We ran r²SCAN on a neutral In vacancy in Mg4In2N (space group I41/amd) (28-atom cell) and found that its mean outward relaxation of the nearest neighbours around the defect is -0.013 Å and its maximum host-atom displacement Δr_max is 0.182 Å.
When a neutral Ni vacancy (site 2 of 3) in CoNi3Al2 (space group P4mm) (24-atom cell) is calculated with PBEsol, the mean outward relaxation of the nearest neighbours around the defect is -0.132 Å and the maximum host-atom displacement Δr_max is 0.248 Å.
When a neutral As-on-Zn antisite in FrZnAs (space group P6₃/mmc, No. 194) (24 atoms per supercell) is calculated with r²SCAN, the mean outward relaxation of the nearest neighbours around the defect is 0.148 Å and the maximum host-atom displacement Δr_max is 0.148 Å.
We ran PBEsol on a neutral Ge vacancy (site 1 of 3) in Ge3Si (space group P21/m) (under +2% of biaxial strain in the (001) plane ({10-10} on the underlying hexagonal axes), 32-atom cell) and found that its mean outward relaxation of the nearest neighbours around the defect is -0.323 Å and its maximum host-atom displacement Δr_max is 0.680 Å.
We ran r²SCAN on the neutral Al vacancy (8-fold site) in Rh₃CoAl₄ (space group P4/mmm, No. 123) (32 atoms per supercell) and found that its mean outward relaxation of the nearest neighbours around the defect is -0.018 Å and its maximum host-atom displacement Δr_max is 0.093 Å.
We ran r²SCAN+rVV10 on the neutral Se vacancy (site 5 of 8) in Nb₂WMoSe₈ (space group P1, No. 1) (24 atoms per supercell) and found that its mean outward relaxation of the nearest neighbours around the defect is -0.116 Å and its maximum host-atom displacement Δr_max is 0.147 Å.
We ran r²SCAN on the neutral Cs vacancy in CsCrSe₂ (space group R3̄m, No. 166) (52 atoms per supercell) and found that its mean outward relaxation of the nearest neighbours around the defect is -0.084 Å and its maximum host-atom displacement Δr_max is 0.170 Å.
When a neutral Ir-on-Pt antisite in LaIr₃Pt₂ (space group P6/mmm, No. 191) (36 atoms per supercell) is calculated with r²SCAN, the mean outward relaxation of the nearest neighbours around the defect is -0.026 Å and the maximum host-atom displacement Δr_max is 0.026 Å.
We ran r²SCAN on a neutral Se vacancy (next to 3 Cu and 1 In) in Cu2InSe2S (space group Cc) (36-atom cell) and found that its mean outward relaxation of the nearest neighbours around the defect is 0.594 Å and its maximum host-atom displacement Δr_max is 0.682 Å.
We ran r²SCAN on the neutral Cu vacancy (site 2 of 2) in CaMg₆Cu₆ (space group C2/m, No. 12) (26 atoms per supercell) and found that its mean outward relaxation of the nearest neighbours around the defect is 0.007 Å and its maximum host-atom displacement Δr_max is 0.117 Å.
When a neutral Se-on-Sn antisite (next to 4 Se and 2 Te) in Sn₂Ge₃Se₄Te (space group Cm, No. 8) (30 atoms per supercell) is calculated with PBEsol, the mean outward relaxation of the nearest neighbours around the defect is 0.020 Å and the maximum host-atom displacement Δr_max is 0.249 Å.
We ran r²SCAN on the neutral Ru vacancy in MgRuFeP₂ (space group I4̄m2, No. 119) (25 atoms per supercell) and found that its mean outward relaxation of the nearest neighbours around the defect is -0.143 Å and its maximum host-atom displacement Δr_max is 0.145 Å.
We ran r²SCAN on the neutral Sb vacancy (site 1 of 5) in Ga₂Al₄AsSb₅ (space group C2, No. 5) (36 atoms per supercell) and found that its mean outward relaxation of the nearest neighbours around the defect is -0.228 Å and its maximum host-atom displacement Δr_max is 0.676 Å.
We ran r²SCAN on a neutral Ni-on-Ir antisite in IrCoNi₂Al₄ (space group R3̄m, No. 166) (32 atoms per supercell) (remark: doubtful: the result may have an error that comes from the set-up or the analysis) and found that its mean outward relaxation of the nearest neighbours around the defect is -0.025 Å.
We ran r²SCAN on a neutral Na-on-K antisite (next to 4 As, 4 K and 3 Na) in RbK₃Na₂As₂ (space group P3m1, No. 156) (32 atoms per supercell) and found that its mean outward relaxation of the nearest neighbours around the defect is -0.068 Å and its maximum host-atom displacement Δr_max is 0.209 Å.
When the neutral Se vacancy (site 1 of 7) in Zn₈SSe₇ (space group P3m1, No. 156) (48 atoms per supercell) is calculated with r²SCAN, the mean outward relaxation of the nearest neighbours around the defect is -0.399 Å and the maximum host-atom displacement Δr_max is 0.650 Å.